Q: What does r²SCAN+U give for zinc cobaltite (ZnCo$_{2}$O$_{4}$) (P2/m)?
A: The mass per unit volume is 6.18 g/cm^3 and the formation energy with respect to competing phases is 178 meV atom⁻¹.

Q: What does DFT-HSE06 give for CsRbP$_{2}$S$_{6}$ (Imm2)?
A: The magnetization M is 0.00 μ_B/atom.